crystal  method  log10(ρc [Ω·cm²])
selenium impurity occupying silicon site 8 in plane 5, surrounded by 4 Si, at an amorphous Ti₀.₅₀Si₀.₅₀ contact on silicon (wide sample 1)  a tunnelling model on r2SCAN (VASP, relaxed)  -9.49
Sn for Ge in plane 1 (site 4, with 2 Ti and 2 Si as neighbours) at a contact of amorphous Ti0.50(Si,Ge)0.50 on Si0.5Ge0.5, wide sample 5  a tunnelling model on HSE06 + SOC  -8.59
Ga for Si in plane 1 (site 2, with 2 Ti and 2 Si as neighbours) at a contact of amorphous Ti0.50Si0.50 on Si, sample 10  a tunnelling model on r2SCAN (VASP, relaxed)  -8.78
P for Si in plane 3 (site 3, with 4 Si as neighbours) at a contact of amorphous Co0.50Si0.50 on Si, sample 2  a tunnelling model on r2SCAN (our DFT code, unrelaxed)  -9.39